Si2CN4 (space group No. 41), Na at an interstitial site (Na_i) / DD-RSH-CAM / distance from the Na atom to its nearest neighbour, N (charge +1) 2.41 Å / distance from the Na atom to its nearest neighbour, N (charge 0) 2.32 Å
methylated amorphous SiO2 as a model for SiOCH, with 2.8 Si–CH3 nm⁻² and 1.4 OH nm⁻², octylphosphonic acid adsorbed, surface cell area 2.90 nm² / transition-state theory on rev-vdW-DF2//r2SCAN+rVV10 (remark: not checked against measurements; one patch of a glass that a learned potential made; the slab may have a lower form) / Arrhenius activation energy of molecular desorption (250 °C) 1.29 eV / log10 of the rate constant of molecular desorption in s⁻¹ (150 °C) 5.4 / log10 of the rate constant of molecular desorption in s⁻¹ (250 °C) 8.4 / log10 of the rate constant of molecular desorption in s⁻¹ (350 °C) 10.4 / log10 of the rate constant of molecular desorption in s⁻¹ (450 °C) 11.8